Q: What does PET-OMat-S (machine-learned potential) give for Yb4SiSe3 (space group I4/mmm) (remark: without LO-TO splitting)?
A: The highest-frequency Γ mode without LO–TO splitting is 320 cm-1.

Q: What does PET-OMat-S (machine-learned potential) give for the Ta-Pd compound Ta6Pd7 (space group R-3m) (remark: without LO-TO splitting)?
A: The highest-frequency Γ mode without LO–TO splitting is 317 cm-1.